Calculated properties

Calculations on MgHg2ZnTe4 (R3m) with r²SCAN yield a theoretical maximum bandgap in the neighbourhood of the Fermi energy of 0.336 eV and a theoretical gap between the highest occupied and lowest unoccupied levels of 0.336 eV.